First-principles data

Formula	Symmetry	Case	Theory	Remark	Result
amorphous Al<sub>2</sub>O<sub>3</sub> with 7.2 F atoms/nm²	-	O atom (bonded to C, and to Al of the surface) of intact adsorbed W(CO)6, surface coverage 0.90 nm⁻²	r²SCAN+rVV10	one small patch, and a learned potential made the glass; the surface is metastable, as it has a lower form	O-C bond distance 1.17 Å; O–Al(surf) bond length 2.05 Å; vertical distance above the highest heavy atom of the adsorbate-free surface 0.1 Å
(100)-oriented Si<sub>0.5</sub>Ge<sub>0.5</sub> with a bare surface (tilted dimers, p(2×2) superstructure)	-	O atom (bonded to C, and to Si of the surface) of intact adsorbed HCOOH, surface coverage 0.82 nm⁻²	r²SCAN+rVV10	one random arrangement of the alloy	O-C bond distance 1.25 Å; O–Si(surf) bond length 1.83 Å; vertical distance above the highest heavy atom of the adsorbate-free surface 1.0 Å
OH-terminated m-ZrO<sub>2</sub>(-111) (4.5 bridging OH nm⁻²)	-	O atom (bonded to C and Si, and to Zr of the surface; one of 3 alike) of intact adsorbed Si(OEt)4, surface coverage 0.75 nm⁻²	r²SCAN+rVV10	a bond of the surface opens	O-C bond distance 1.45 Å; O-Si bond distance 1.73 Å; O–Zr(surf) bond length 2.33 Å; vertical distance above the highest heavy atom of the adsorbate-free surface 0.7 Å
clean (110) surface of tantalum	-	O atom (bonded to C, and to 3 Ta of the surface) of intact adsorbed acetic acid, surface coverage 0.81 nm⁻²	r²SCAN+rVV10	at best metastable, as a reacted form is lower	O-C bond distance 1.43 Å; shortest O–Ta_surf bond distance 2.13 Å; longest O–Ta bond length to the surface 2.39 Å; vertical distance above the highest heavy atom of the adsorbate-free surface 1.4 Å
hydroxylated (-111) face of monoclinic-phase HfO<sub>2</sub> bearing 2.3 terminal and 2.3 bridging OH groups per square nanometer	-	O atom (in C6H14O2Ti; bonded to C and Ti, and to Hf of the surface) of the adsorbed product of the step O-H* + O-Ti(OiPr)3* → (O)2Ti(OiPr)2* + iPrOH (earlier: Ti(OiPr)4 binds at O-H and loses OiPr as iPrOH), surface coverage 0.76 nm⁻²	r²SCAN+rVV10	the product may have lower forms	O-C bond distance 1.45 Å; O-Ti bond distance 2.01 Å; O–Hf(surf) bond length 2.18 Å; vertical distance above the highest heavy atom of the adsorbate-free surface 0.4 Å
Ru(0001)-p(2×2)-O (θ = 1/4, hcp sites)	-	O atom (in C13H17HfO; bonded to C and Hf) of reacted Hf(MeCp)2Me(OMe) (split into C13H17HfO (on O) and CH3 (on Ru)), surface coverage 0.57 nm⁻²	r²SCAN+rVV10	other products may be lower	O-C bond distance 1.40 Å; O-Hf bond distance 1.93 Å; vertical distance above the highest heavy atom of the adsorbate-free surface 2.0 Å
clean β-Ga<sub>2</sub>O<sub>3</sub>(010) slab	-	O atom (bonded to C, and to Ga of the surface; accepting an H bond from O) of intact adsorbed hexafluoroacetylacetone (enol), surface coverage 0.73 nm⁻²	r²SCAN+rVV10	the surface is metastable, as it has a lower form; at best metastable, as a reacted form is lower; a bond of the surface opens	O-C bond distance 1.43 Å; O–Ga(surf) bond length 1.85 Å; H···A hydrogen-bond length (accepted from O) 1.37 Å; vertical distance above the highest heavy atom of the adsorbate-free surface 1.6 Å
bare Ge(100) in the p(2×2) buckled-dimer reconstruction	-	O atom (bonded to C, and to Ge of the surface) of intact adsorbed CF3COOH, surface coverage 0.78 nm⁻²	r²SCAN+rVV10	-	O-C bond distance 1.38 Å; O–Ge(surf) bond length 1.89 Å; vertical distance above the highest heavy atom of the adsorbate-free surface 1.2 Å
bare Al(111)	-	O atom (bonded to C, and to Al of the surface; one of 2 alike) of intact adsorbed CO2, coverage 0.91 per nm²	r²SCAN+rVV10	at best metastable, as a reacted form is lower	O-C bond distance 1.30 Å; O–Al(surf) bond length 1.85 Å; vertical distance above the highest heavy atom of the adsorbate-free surface 1.9 Å
clean (110) surface of molybdenum	-	O atom (bonded to C and Ru) of intact adsorbed Ru(acac)3, surface coverage 0.65 nm⁻²	r²SCAN+rVV10	partly dissociated, with a bond stretched by over 18%; at best metastable, as a reacted form is lower	O-C bond distance 1.27 Å; O-Ru bond distance 2.08 Å; vertical distance above the highest heavy atom of the adsorbate-free surface 4.2 Å
4H-SiC	P63mc	Sc on Si's site next to interstitial O, 4H polytype, charge -1, Cs symmetry	DFT-r2SCAN	-	O-C bond distance at the defect site 1.411 Å; net spin magnetic moment 0 μ_B
clean (111) surface of iridium	-	O atom (in CO; bonded to C) of the adsorbed product of the step CCTBA → CO* + C11H10Co2O5* (CCTBA dissociates at its Co-C bond), surface coverage 0.98 nm⁻²	r²SCAN+rVV10	the product may have lower forms	O-C bond distance 1.19 Å; vertical distance above the highest heavy atom of the adsorbate-free surface 2.6 Å